Computed values

We ran scalar-relativistic r²SCAN on an isolated pair of neutral As and In atoms (lowest electronic state found, relative to the separate atoms) (remark: not checked against measurements) and found that its pair potential V(r) at r = 2.2 Å is -1.157 eV and its pair potential V(r) at r = 2.4 Å is -1.699 eV. We ran scalar-relativistic MP2 on an isolated pair of neutral Mg and S atoms (lowest electronic state found, relative to the separate atoms) (remark: not checked against measurements) and found that its pair potential V(r) at r = 0.125 Å is 9829.9 eV, its pair potential V(r) at r = 0.15 Å is 7233.6 eV, its pair potential V(r) at r = 0.2 Å is 4237.9 eV, its pair potential V(r) at r = 0.25 Å is 2662.7 eV, its pair potential V(r) at r = 0.3 Å is 1779.0 eV and its pair potential V(r) at r = 0.35 Å is 1256.8 eV. When an isolated pair of neutral H and Hf atoms (lowest electronic state found, relative to the separate atoms) is calculated with scalar-relativistic CCSD(T) (remark: not checked against measurements), the pair potential V(r) at r = 0.07 Å is 7911.8 eV, the pair potential V(r) at r = 0.1 Å is 4513.0 eV, the pair potential V(r) at r = 0.125 Å is 3097.7 eV, the pair potential V(r) at r = 0.15 Å is 2228.4 eV, the pair potential V(r) at r = 0.2 Å is 1245.7 eV and the pair potential V(r) at r = 0.25 Å is 752.4 eV. When a neutral O atom interacting with a neutral Ca atom in vacuum (lowest state found, referenced to the free atoms) is calculated with scalar-relativistic MP2 (remark: not checked against measurements), the pair potential V(r) at r = 1.5 Å is -2.603 eV. When a neutral Li atom interacting with a neutral Ca atom in vacuum (lowest state found, referenced to the free atoms) is calculated with scalar-relativistic r²SCAN (remark: not checked against measurements), the pair potential V(r) at r = 0.7 Å is 79.43 eV, the pair potential V(r) at r = 0.8 Å is 54.61 eV, the pair potential V(r) at r = 0.9 Å is 37.31 eV, the pair potential V(r) at r = 1 Å is 25.39 eV, the pair potential V(r) at r = 1.1 Å is 17.33 eV and the pair potential V(r) at r = 1.2 Å is 11.98 eV. When a neutral Se atom interacting with a neutral Bi atom in vacuum (lowest state found, referenced to the free atoms) is calculated with scalar-relativistic LDA (remark: not checked against measurements), the pair potential V(r) at r = 0.8 Å is 638.7 eV, the pair potential V(r) at r = 0.9 Å is 392.5 eV and the pair potential V(r) at r = 1 Å is 245.1 eV. When a neutral Ti atom interacting with a neutral W atom in vacuum (lowest state found, referenced to the free atoms) is calculated with scalar-relativistic Hartree-Fock (remark: not checked against measurements; lacks spin-orbit coupling, which matters here), the pair potential V(r) at r = 1 Å is 134.8 eV, the pair potential V(r) at r = 1.1 Å is 83.71 eV, the pair potential V(r) at r = 1.2 Å is 52.71 eV, the pair potential V(r) at r = 1.3 Å is 33.59 eV, the pair potential V(r) at r = 1.4 Å is 21.37 eV and the pair potential V(r) at r = 1.5 Å is 14.16 eV. When a neutral Be atom interacting with a neutral Ar atom in vacuum (lowest state found, referenced to the free atoms) is calculated with scalar-relativistic LDA (remark: not checked against measurements), the pair potential V(r) at r = 2.2 Å is 0.526 eV, the pair potential V(r) at r = 2.4 Å is 0.287 eV, the pair potential V(r) at r = 2.6 Å is 0.135 eV, the pair potential V(r) at r = 2.8 Å is 0.044 eV, the pair potential V(r) at r = 3 Å is -0.006 eV and the pair potential V(r) at r = 3.25 Å is -0.034 eV. When an isolated pair of neutral Rh and W atoms (lowest electronic state found, relative to the separate atoms) is calculated with scalar-relativistic MP2 (remark: not checked against measurements), the pair potential V(r) at r = 0.9 Å is 377.4 eV. We ran scalar-relativistic ωB97M-V on a neutral Ar atom interacting with a neutral Pd atom in vacuum (lowest state found, referenced to the free atoms) (remark: not checked against measurements) and found that its pair potential V(r) at r = 1.2 Å is 48.02 eV, its pair potential V(r) at r = 1.3 Å is 31.50 eV, its pair potential V(r) at r = 1.4 Å is 20.56 eV, its pair potential V(r) at r = 1.5 Å is 13.26 eV, its pair potential V(r) at r = 1.6 Å is 8.415 eV and its pair potential V(r) at r = 1.8 Å is 3.199 eV. When a neutral Ar atom interacting with a neutral Sc atom in vacuum (lowest state found, referenced to the free atoms) is calculated with scalar-relativistic MP2 (remark: not checked against measurements), the pair potential V(r) at r = 3 Å is 0.203 eV, the pair potential V(r) at r = 3.25 Å is 0.113 eV and the pair potential V(r) at r = 3.5 Å is 0.055 eV. We ran scalar-relativistic LDA on an isolated pair of neutral Li and Al atoms (lowest electronic state found, relative to the separate atoms) (remark: not checked against measurements) and found that its pair potential V(r) at r = 1.2 Å is 7.882 eV, its pair potential V(r) at r = 1.3 Å is 5.736 eV, its pair potential V(r) at r = 1.4 Å is 4.113 eV, its pair potential V(r) at r = 1.5 Å is 2.861 eV, its pair potential V(r) at r = 1.6 Å is 1.896 eV and its pair potential V(r) at r = 1.8 Å is 0.618 eV. When an isolated pair of neutral Al and Ca atoms (lowest electronic state found, relative to the separate atoms) is calculated with scalar-relativistic PBE0 (remark: not checked against measurements), the pair potential V(r) at r = 0.15 Å is 9318.5 eV, the pair potential V(r) at r = 0.2 Å is 5354.9 eV, the pair potential V(r) at r = 0.25 Å is 3366.2 eV, the pair potential V(r) at r = 0.3 Å is 2288.4 eV, the pair potential V(r) at r = 0.35 Å is 1652.2 eV and the pair potential V(r) at r = 0.4 Å is 1183.0 eV. We ran scalar-relativistic CCSD(T) on a neutral Ti atom interacting with a neutral I atom in vacuum (lowest state found, referenced to the free atoms) (remark: not checked against measurements) and found that its pair potential V(r) at r = 0.4 Å is 3598.2 eV, its pair potential V(r) at r = 0.45 Å is 2620.1 eV, its pair potential V(r) at r = 0.5 Å is 1944.0 eV, its pair potential V(r) at r = 0.6 Å is 1078.7 eV, its pair potential V(r) at r = 0.7 Å is 638.0 eV and its pair potential V(r) at r = 0.8 Å is 404.9 eV. We ran scalar-relativistic LDA on a neutral Al atom interacting with a neutral Sr atom in vacuum (lowest state found, referenced to the free atoms) (remark: not checked against measurements) and found that its pair potential V(r) at r = 1.1 Å is 73.77 eV, its pair potential V(r) at r = 1.2 Å is 50.82 eV, its pair potential V(r) at r = 1.3 Å is 34.92 eV, its pair potential V(r) at r = 1.4 Å is 24.16 eV, its pair potential V(r) at r = 1.5 Å is 16.91 eV and its pair potential V(r) at r = 1.6 Å is 12.02 eV. We ran scalar-relativistic r²SCAN on an isolated pair of neutral O and Rb atoms (lowest electronic state found, relative to the separate atoms) (remark: not checked against measurements) and found that its pair potential V(r) at r = 1.6 Å is 0.323 eV, its pair potential V(r) at r = 1.8 Å is -1.814 eV and its pair potential V(r) at r = 2 Å is -2.773 eV. When a neutral Ar atom interacting with a neutral Ni atom in vacuum (lowest state found, referenced to the free atoms) is calculated with scalar-relativistic CCSD(T) (remark: not checked against measurements), the pair potential V(r) at r = 0.2 Å is 9519.5 eV, the pair potential V(r) at r = 0.25 Å is 5931.5 eV, the pair potential V(r) at r = 0.3 Å is 3832.2 eV, the pair potential V(r) at r = 0.35 Å is 2565.5 eV, the pair potential V(r) at r = 0.4 Å is 1789.0 eV and the pair potential V(r) at r = 0.45 Å is 1297.5 eV. When a neutral Ir atom interacting with a neutral Hg atom in vacuum (lowest state found, referenced to the free atoms) is calculated with scalar-relativistic ωB97M-V (remark: not checked against measurements; lacks spin-orbit coupling, which matters here), the pair potential V(r) at r = 2 Å is 3.826 eV, the pair potential V(r) at r = 2.2 Å is 1.043 eV, the pair potential V(r) at r = 2.4 Å is -0.089 eV and the pair potential V(r) at r = 2.6 Å is -0.455 eV. When a neutral F atom interacting with a neutral W atom in vacuum (lowest state found, referenced to the free atoms) is calculated with scalar-relativistic CCSD(T) (remark: not checked against measurements), the pair potential V(r) at r = 0.2 Å is 10376.3 eV, the pair potential V(r) at r = 0.3 Å is 4112.4 eV, the pair potential V(r) at r = 0.35 Å is 2727.6 eV, the pair potential V(r) at r = 0.4 Å is 1874.7 eV, the pair potential V(r) at r = 0.45 Å is 1330.3 eV and the pair potential V(r) at r = 0.5 Å is 964.8 eV. We ran scalar-relativistic ωB97M-V on an isolated pair of neutral K and Br atoms (lowest electronic state found, relative to the separate atoms) (remark: not checked against measurements) and found that its pair potential V(r) at r = 1.1 Å is 86.73 eV, its pair potential V(r) at r = 1.2 Å is 58.59 eV, its pair potential V(r) at r = 1.3 Å is 40.75 eV, its pair potential V(r) at r = 1.4 Å is 29.42 eV, its pair potential V(r) at r = 1.5 Å is 20.80 eV and its pair potential V(r) at r = 1.6 Å is 14.21 eV. We ran scalar-relativistic CCSD(T) on a neutral Ga atom interacting with a neutral Kr atom in vacuum (lowest state found, referenced to the free atoms) (remark: not checked against measurements) and found that its pair potential V(r) at r = 1.4 Å is 27.56 eV, its pair potential V(r) at r = 1.5 Å is 19.11 eV, its pair potential V(r) at r = 1.6 Å is 13.36 eV, its pair potential V(r) at r = 1.8 Å is 6.693 eV, its pair potential V(r) at r = 2 Å is 3.463 eV and its pair potential V(r) at r = 2.2 Å is 1.824 eV. We ran scalar-relativistic r²SCAN on a neutral B atom interacting with a neutral Se atom in vacuum (lowest state found, referenced to the free atoms) (remark: not checked against measurements) and found that its pair potential V(r) at r = 0.35 Å is 1016.3 eV, its pair potential V(r) at r = 0.4 Å is 726.1 eV, its pair potential V(r) at r = 0.45 Å is 521.7 eV, its pair potential V(r) at r = 0.5 Å is 380.8 eV, its pair potential V(r) at r = 0.6 Å is 214.7 eV and its pair potential V(r) at r = 0.7 Å is 129.6 eV. We ran scalar-relativistic PBE0 on an isolated pair of neutral Al and Cr atoms (lowest electronic state found, relative to the separate atoms) (remark: not checked against measurements) and found that its pair potential V(r) at r = 1.6 Å is 5.638 eV, its pair potential V(r) at r = 1.8 Å is 2.242 eV, its pair potential V(r) at r = 2 Å is 0.495 eV, its pair potential V(r) at r = 2.2 Å is -0.329 eV and its pair potential V(r) at r = 2.4 Å is -0.869 eV. When a neutral Be atom interacting with a neutral Co atom in vacuum (lowest state found, referenced to the free atoms) is calculated with scalar-relativistic MP2 (remark: not checked against measurements; far from CCSD(T), as second order isn't enough), the pair potential V(r) at r = 1 Å is 14.53 eV and the pair potential V(r) at r = 1.5 Å is -1.334 eV. When an isolated pair of neutral B and Rb atoms (lowest electronic state found, relative to the separate atoms) is calculated with scalar-relativistic ωB97M-V (remark: not checked against measurements), the pair potential V(r) at r = 0.4 Å is 811.0 eV, the pair potential V(r) at r = 0.45 Å is 590.1 eV, the pair potential V(r) at r = 0.5 Å is 439.7 eV, the pair potential V(r) at r = 0.6 Å is 261.4 eV, the pair potential V(r) at r = 0.7 Å is 165.9 eV and the pair potential V(r) at r = 0.8 Å is 107.9 eV. When a neutral Cu atom interacting with a neutral Sn atom in vacuum (lowest state found, referenced to the free atoms) is calculated with scalar-relativistic ωB97M-V (remark: not checked against measurements), the pair potential V(r) at r = 0.7 Å is 668.2 eV, the pair potential V(r) at r = 0.8 Å is 410.2 eV, the pair potential V(r) at r = 0.9 Å is 258.6 eV, the pair potential V(r) at r = 1 Å is 162.9 eV, the pair potential V(r) at r = 1.1 Å is 101.1 eV and the pair potential V(r) at r = 1.2 Å is 62.86 eV. We ran scalar-relativistic r²SCAN on an isolated pair of neutral He and Ga atoms (lowest electronic state found, relative to the separate atoms) (remark: not checked against measurements) and found that its pair potential V(r) at r = 2.2 Å is 0.224 eV, its pair potential V(r) at r = 2.4 Å is 0.120 eV, its pair potential V(r) at r = 2.6 Å is 0.064 eV and its pair potential V(r) at r = 2.8 Å is 0.035 eV. When a neutral Ag atom interacting with a neutral W atom in vacuum (lowest state found, referenced to the free atoms) is calculated with scalar-relativistic Hartree-Fock (remark: not checked against measurements; lacks spin-orbit coupling, which matters here), the pair potential V(r) at r = 1.8 Å is 9.902 eV, the pair potential V(r) at r = 2 Å is 4.691 eV, the pair potential V(r) at r = 2.2 Å is 1.959 eV and the pair potential V(r) at r = 2.4 Å is 0.648 eV. We ran scalar-relativistic PBE0 on an isolated pair of neutral Y and Re atoms (lowest electronic state found, relative to the separate atoms) (remark: not checked against measurements; lacks spin-orbit coupling, which matters here) and found that its pair potential V(r) at r = 1.1 Å is 135.8 eV, its pair potential V(r) at r = 1.2 Å is 83.18 eV, its pair potential V(r) at r = 1.3 Å is 50.43 eV, its pair potential V(r) at r = 1.4 Å is 29.85 eV, its pair potential V(r) at r = 1.5 Å is 16.99 eV and its pair potential V(r) at r = 1.6 Å is 9.166 eV. When a neutral Ar atom interacting with a neutral As atom in vacuum (lowest state found, referenced to the free atoms) is calculated with scalar-relativistic LDA (remark: not checked against measurements), the pair potential V(r) at r = 0.2 Å is 10995.0 eV, the pair potential V(r) at r = 0.25 Å is 6728.1 eV, the pair potential V(r) at r = 0.3 Å is 4352.9 eV, the pair potential V(r) at r = 0.35 Å is 2971.4 eV, the pair potential V(r) at r = 0.4 Å is 2126.6 eV and the pair potential V(r) at r = 0.45 Å is 1566.6 eV. When a neutral B atom interacting with a neutral Si atom in vacuum (lowest state found, referenced to the free atoms) is calculated with scalar-relativistic Hartree-Fock (remark: not checked against measurements), the pair potential V(r) at r = 0.07 Å is 9139.4 eV, the pair potential V(r) at r = 0.1 Å is 5440.5 eV, the pair potential V(r) at r = 0.125 Å is 3825.1 eV, the pair potential V(r) at r = 0.15 Å is 2827.0 eV, the pair potential V(r) at r = 0.2 Å is 1721.7 eV and the pair potential V(r) at r = 0.25 Å is 1152.2 eV. We ran scalar-relativistic CCSD(T) on a neutral Mg atom interacting with a neutral Ge atom in vacuum (lowest state found, referenced to the free atoms) (remark: not checked against measurements) and found that its pair potential V(r) at r = 1.8 Å is 3.016 eV, its pair potential V(r) at r = 2 Å is 0.775 eV, its pair potential V(r) at r = 2.2 Å is -0.301 eV and its pair potential V(r) at r = 2.4 Å is -0.729 eV.